Simulation summary

compound & space group & functional & remark & E$_{form}$ [eV/atom] & expt. \\
\hline
In$_2$GeTe$_6$ & C2/c & SevenNet-0 (machine-learned potential) & - & -0.19 & - \\
BiLa$_2$Mg$_2$SbO & Cmcm & LDA & doubtful: it includes the strain energy of another functional's geometry & -1.41 & - \\
michenerite (BiPdTe) & - & SCAN & doubtful: it includes the strain energy of another functional's geometry & -0.35 & - \\
VScLaAsO$_8$ & I$\bar{4}$m2 & PBEsol & - & -2.61 & - \\
Cu$_4$As & I4/m & r2SCAN & - & 0.05 & - \\
CuScBaSe$_3$ & P2$_1$/m & SCAN+rVV10 & doubtful: it includes the strain energy of another functional's geometry & -1.69 & - \\
Ni$_4$YP$_2$ & P4$_2$/mnm & SevenNet-l3i5 (machine-learned potential) & - & -0.86 & - \\
NbHfLaN$_3$ & P2$_1$/m & r²SCAN+SOC & doubtful: it includes the strain energy of another functional's geometry & -1.60 & - \\
Nb10MoWSn4 & I-42m & WC & doubtful: it includes the strain energy of another functional's geometry & -0.15 & - \\
21R-SiC & R3m & HSE06 & - & -0.31 & SiC (phase not stated): formation enthalpy = -65.3 kJ/mol, or -0.338 eV/atom (298 K, marked uncertain) \\
Sc2AsPO8 & Amm2 & r2SCAN & - & -2.80 & - \\
CaSr$_8$ & I4/mmm & HSE06 & doubtful: it includes the strain energy of another functional's geometry & 0.01 & - \\